{"formula": "monoclinic Ge1 O8 Sr1 V2", "sg": "C2/c", "xc": "r2SCAN shifted to the HSE06 gap", "direct optical absorption onset E_onset at 1 μm⁻¹ [eV]": 4.97, "calculated absorption edge offset above E_g [eV]": 0.23, "direct optical absorption onset E_onset at 10 μm⁻¹ [eV]": 5.07, "direct optical absorption coefficient α at λ = 589 nm [per μm]": 0.00, "ideal solar cell efficiency for a 0.5 μm thick absorber with direct absorption only [%]": 0.0}
{"formula": "monoclinic La6 P2 Sb1 Te3", "sg": "C2/m", "xc": "r2SCAN+rVV10", "bare Drude plasma energy [eV]": 2.53, "lowest unscreened intraband plasma energy over electric-field directions [eV]": 2.17, "energy of the lowest-lying plasmon [eV]": 1.38, "optical transparency window width ΔE above the plasmon [eV]": 0.00, "total solar absorptance of an opaque surface [%]": 64, "visible transmittance T_vis at a film thickness of 10 nm [%]": 59}
{"formula": "monoclinic O3 Sr1 Te1", "sg": "P2_1/c", "xc": "r2SCAN meta-GGA", "bulk modulus [GPa]": 48}
{"formula": "tetragonal La1 Ni1 P1 Rh1 Sn1", "sg": "P4/nmm", "xc": "r2SCAN meta-GGA", "reflectance at 450 nm [%]": 44, "reflectance at 550 nm [%]": 44, "reflectance at 633 nm [%]": 46, "reflectance at 650 nm [%]": 47}